Computed values

Crystal, Space group, Case, Theory, Remark, Result
(10-11)-oriented DyLiSn surface, P63mc, "outermost layer a half layer of Li, subsurface Sn", DFT-r2SCAN, -, electron work function 3.41 eV
AgCsO, I4/mmm, Cs vacancy, r²SCAN+rVV10 with HSE06 band edges, further charges may be stable, number of singly occupied orbitals in the 0 charge state 1; number of singly occupied orbitals in the -1 charge state 0.00
(1 1 0)-oriented TeTi5 surface, Cmmm, "outermost layer a half layer of Te, subsurface Ti", DFT-r2SCAN, -, surface formation energy 1.40 J m⁻²
CaO6P2, Cc, "C substitutional on O, site 4a at 0.11 0.1 0.54", r²SCAN with HSE06 band edges, -, number of singly occupied orbitals in the +2 charge state 0.00; number of singly occupied orbitals in the +1 charge state 1; number of singly occupied orbitals in the 0 charge state 0.00; number of singly occupied orbitals in the -1 charge state 1; number of singly occupied orbitals in the -2 charge state 0.00
pyrite-type MgSe2, Pa-3, Se vacancy, r²SCAN with HSE06 band edges, -, "zero-phonon line for hole capture in charge state -1 2.11 eV; lattice reorganization energy λ (h⁺ capture, initial q = -1) 0.91 eV; average phonon energy ⟨ħω⟩ for hole trapping at a defect of charge -1 20 meV; lower limit on the Huang–Rhys factor for hole capture by a center of charge -1 46.7; classical energy barrier for hole capture by multiphonon emission at charge -1 0.39 eV; peak emission energy Eem for hole capture at charge -1 (if radiative) 1.19 eV"
(0 1 0)-oriented CNb2 surface, Pbcn, "outermost layer CNb2, subsurface CNb2", DFT-r2SCAN, -, electron work function 3.33 eV
AgAlHg2S4, I-42m, S vacancy, r²SCAN with HSE06 band edges, further charges may be stable, ε(2+/0) − Ev 0.85 eV; Ec − ε(2+/0) 0.72 eV
AgBaScSeTe2, Cmcm, "Te vacancy, in the growth that favours it most", r²SCAN+rVV10 with HSE06 band edges, "further charges may be stable; By its imaginary polar vibration the perfect crystal would distort at 0 K, and these numbers are for the undistorted form", formation energy (EF = Eg/2) 2.34 eV
(2 0 -1)-oriented Mg2N3V surface, C2/c, "outermost layer Mg2N3V, subsurface Mg2N3V", DFT-r2SCAN, -, surface formation energy 0.70 J m⁻²
Pr4N2Te3, Pnma, "(011) surface, ending in Te over Pr, from the bulk band edges", r²SCAN+rVV10, 4f levels left out, EA 3.73 eV
Sb2AsSe, Cm, -, r²SCAN+rVV10, -, volume 26.1 A^3/atom
BiO3Sr, C2/c, "H interstitial, in equilibrium with the phases into which the crystal would decompose", r²SCAN with HSE06 band edges, further charges may be stable, "E_f(q = +1, EF = E_VBM) -0.03 eV; E_f(q = -1, EF = E_VBM) 2.14 eV"
NaNd2IrO6, P21/c, "(001) surface, ending in 1.5 O (out of 2 O) over NaIr, from the bulk band edges", DFT-r2SCAN, 4f levels left out, EA 4.49 eV
double perovskite InNbO6Sr2, P21/c, H interstitial, DFT-HSE06, -, ε(1+/1-) − Ev 4.27 eV; Ec − ε(1+/1-) 1.01 eV
BeCd3Te4, I-42m, "native Be interstitial, in the growth that favours it most", r²SCAN+rVV10 with HSE06 band edges, further charges may be stable, formation energy (EF = Eg/2) 2.13 eV
luzonite-type In0.25Ga0.75N, -, Ga vacancy, r²SCAN with HSE06 band edges, further charges may be stable, ε(3+/1+) − Ev 0.66 eV; Ec − ε(3+/1+) 1.49 eV; ε(0/1-) − Ev 1.40 eV; Ec − ε(0/1-) 0.74 eV; ε(1-/2-) − Ev 1.85 eV; Ec − ε(1-/2-) 0.30 eV
ordered Cd0.25Zn0.75O, Pmn21, "O vacancy, site 2a at 0 0.8 0.13", DD-RSH-CAM, further charges may be stable, ε(2+/0) − Ev 2.35 eV; Ec − ε(2+/0) 0.76 eV
beta-Ga2O3, -, complex of a Si substitutional on Ga and a F substitutional on O, DFT-HSE06, F_O–Si_Ga(0) has rearranged away from the named sites; at or just beyond a band edge in HSE06, ε(2+/0) − Ev 4.33 eV; Ec − ε(2+/0) -0.15 eV
1T-HfS2, -, native S interstitial, DD-RSH-CAM, -, ε(2+/0) − Ev 0.52 eV; Ec − ε(2+/0) 1.56 eV; ε(0/2-) − Ev 2.01 eV; Ec − ε(0/2-) 0.07 eV
zinc-blende MgTe, -, Te vacancy, r²SCAN+rVV10 with HSE06 band edges, further charges may be stable, ε(2+/0) − Ev 1.61 eV; Ec − ε(2+/0) 1.72 eV; ε(0/1-) − Ev 2.86 eV; Ec − ε(0/1-) 0.47 eV
ordered Cd0.2Zn0.8O, I-4m2, "Dy substitutional on Cd, in the growth that favours it most", r²SCAN with HSE06 band edges, -, "E_f(q = +1, EF = E_VBM) -1.31 eV; E_f(q = 0, EF = E_VBM) 0.55 eV"
(0 1 0)-oriented CN2Ti3 surface, Immm, "outermost layer CN2Ti3, subsurface CN2Ti3", DFT-r2SCAN, -, outward relaxation of surface N atoms relative to the slab center 0.02 angstrom; outward relaxation of surface Ti atoms relative to the slab center -0.10 angstrom; outward relaxation of surface C atoms relative to the slab center 0.06 angstrom
(2 0 -1)-oriented Bi2CaO4 surface, C2/m, "outermost layer BiO, subsurface O, from the bulk band edges", DFT-HSE06, -, valence band maximum below the vacuum level 5.83 eV
TbPO4, I41/amd, "Y on Tb's site, in the growth that favours it most", r²SCAN with HSE06 band edges, further charges may be stable, formation energy (EF = Eg/2) -0.05 eV